First-principles data

With DFT-r2SCAN, we obtain for the (10-13) surface of Co2NiGa3 (space group P-3m1) a specific surface energy of 1.65 J m-2. Calculations on the (110) surface of Ge3N4 (space group I-43d) with DFT-r2SCAN yield a specific surface energy of 1.95 J m-2. With DFT-r2SCAN, we obtain for Ti2TcO6(100) surface (space group P2/m) a specific surface energy of 1.07 J m-2. With DFT-r2SCAN, we obtain for the (100) surface of FeCo2Ga4 (space group P4/mmm) a specific surface energy of 1.74 J m-2. With DFT-r2SCAN, we obtain for Cs3SI(110) surface (space group P4/nmm) (remark: perhaps lowered by a distortion) a specific surface energy of 0.10 J m-2. With DFT-r2SCAN, we obtain for the (110) surface of Li6Nb4Mn5H30 (space group I4) (remark: perhaps lowered by a distortion) a specific surface energy of 0.60 J m-2. With DFT-r2SCAN, we obtain for Sr3BiMnFeSb2O12(001) surface (space group Cc) (remark: may be polar) a specific surface energy of 0.94 J m-2. Calculations on the (103) surface of ThMn2GaGe (space group I4mm) with DFT-r2SCAN yield a specific surface energy of 1.28 J m-2. With DFT-r2SCAN, we obtain for Mn2IrPtAlSi(101) surface (space group P21/m) (remark: perhaps lowered by a distortion) a specific surface energy of 1.61 J m-2. With DFT-r2SCAN, we obtain for YMgCu4(0001) surface (space group P63mc) a specific surface energy of 1.45 J m-2. Calculations on the (105) surface of MoB (space group I41/amd) with DFT-r2SCAN yield a specific surface energy of 3.09 J m-2. Calculations on the (110) surface of Cs4SnTe4 (space group P-43m) with r2SCAN+rVV10 yield a specific surface energy of 0.16 J m-2. Calculations on Nb2VMn3(02-21) surface (space group R-3m) with DFT-r2SCAN yield a specific surface energy of 2.43 J m-2. Calculations on Ta3W(211) surface (space group Pm-3n) with DFT-r2SCAN yield a specific surface energy of 2.87 J m-2. Calculations on Ni3Pt4(011) surface (space group Immm) with DFT-r2SCAN yield a specific surface energy of 1.75 J m-2. Calculations on the (211) surface of Na2HgTe2 (space group I-42d) with r2SCAN+rVV10 yield a specific surface energy of 0.36 J m-2. With DFT-r2SCAN, we obtain for TiO2(111) surface (space group C2) a specific surface energy of 0.77 J m-2. In the lab, TiO2 (rutile, P42/mnm) shows a mean surface energy of 2.2 J/m² (calorimetry). Calculations on the (21-31) surface of Y2Mn3Ga (space group R-3m) with DFT-r2SCAN yield a specific surface energy of 1.45 J m-2. With DFT-r2SCAN, we obtain for ordered ZnGaAlAs2Se0.5S0.5(11-21) surface (space group P3m1) a specific surface energy of 0.79 J m-2. Calculations on Ca3Fe2Cu2As4(001) surface (space group Pm) with DFT-r2SCAN yield a specific surface energy of 0.51 J m-2. With DFT-r2SCAN, we obtain for Fe8Rh7Ag(100) surface (space group Pm-3m) a specific surface energy of 2.12 J m-2. Calculations on Hg3Cd4Te6I2(100) surface (space group Cm) with r2SCAN+rVV10 yield a specific surface energy of 0.26 J m-2. With r2SCAN+rVV10, we obtain for the (120) surface of MgSb2S4 (space group Pbam) a specific surface energy of 0.20 J m-2. Calculations on the (331) surface of TaReOsAl (space group F-43m) with DFT-r2SCAN yield a specific surface energy of 3.18 J m-2. With DFT-r2SCAN, we obtain for spinel ZnAl2Se4(111) surface a specific surface energy of 0.39 J m-2. Calculations on Cs4CuAu3Ge4S16(112) surface (space group Cmmm) with DFT-r2SCAN yield a specific surface energy of 0.30 J m-2. Calculations on the (10-13) surface of NbWFe4 (space group P63mc) with DFT-r2SCAN yield a specific surface energy of 2.80 J m-2. Calculations on the (010) surface of Pd2CoSi (space group Pnma) with DFT-r2SCAN yield a specific surface energy of 1.75 J m-2. With DFT-r2SCAN, we obtain for MnCu7Al2Si2(100) surface (space group P2/c) a specific surface energy of 1.34 J m-2. Calculations on La3MnN5(111) surface (space group I4/mcm) with DFT-r2SCAN yield a specific surface energy of 1.16 J m-2. Calculations on Nb6BiSb(100) surface (space group Fmmm) with DFT-r2SCAN yield a specific surface energy of 1.37 J m-2. With DFT-r2SCAN, we obtain for HfN(11-20) surface (space group P63/mmc) a specific surface energy of 2.69 J m-2.